[optB88-vdW//rev-vdW-DF2] the reaction NH3* → NH2* + H* on Ru(0001) precovered with 2.9 PF3 per nm², 1.02 nm² cell (remark: the same calculation in rev-vdW-DF2 missed its lab check on clean surfaces' barriers; any barrier to entering the layer is left out): transition-state energy relative to the gas-phase reactant = -0.05 eV